Task: estimate the r2SCAN result for a vacancy of N next to interstitial H in h-BN (P63/mmc) (at the measured lattice, charge 0) (remark: the vacancy's electrons may be shared out unevenly).
Answer: mean Bader charge on 2 B atoms at 3.9 Å from the defect centre 2.21 e

Q: What does r2SCAN on r2SCAN+rVV10 geometries give for a B atom (in B2H6; bonded to 4 H, and to Cu of the surface) of reacted B2H6 (rearranged) on pristine Cu2O(111) (surface coverage 0.81 nm⁻²) (remark: another termination may be more stable; the surface is metastable, as it has a lower form; includes a rearrangement of the slab; other products may be lower)?
A: The Bader atomic charge q(B) in the electronic ground state is 1.69 e, the Bader charge on core-ionised B, counting the hole's positive charge is -0.13 e and the Bader electrons gained by the adsorbate upon core-hole creation (overestimates the charge transfer) is 0.35.

Q: What does r2SCAN give for the complex formed by substitutional B on the Ga site and substitutional Li on the Ga site (B_Ga–Li_Ga) in gallium nitride (charge -2, atom: B with 4 N at 1.55 to 1.71 Å, part of the defect)?
A: The ground-state q_Bader(B) is 2.17 e.

Q: What does r2SCAN give for the complex formed by substitutional B on the Si site and substitutional F on the O site (B_Si–F_O) in hafnium silicate (#141) (charge 0, atom: B with 3 O at 1.39 to 1.40 Å, part of the defect)?
A: The ground-state q_Bader(B) is 2.37 e.

Q: What does r2SCAN give for the complex formed by substitutional B on the Mg site and substitutional Sc on the Mg site (B_Mg–Sc_Mg) in magnesium oxide (charge 0, atom: B with 2 O at 1.47 to 1.50 Å and 2 Mg at 2.51 to 2.53 Å, part of the defect)?
A: The ground-state q_Bader(B) is 1.02 e.